Simulation summary

CsKPtCl3Br3 (R3m, no. 160), (11-20) slab, 7.5 Å thick film by r2SCAN+D3(BJ)-ATM -> conduction band minimum below the vacuum level 4.77 eV
Mn (Fm-3m, no. 225), (111) slab, 14.2 Å thick film by DFT (PBEsol) (remark: doubtful: it includes the strain energy of another functional's geometry) -> E_surf 2.92 J m-2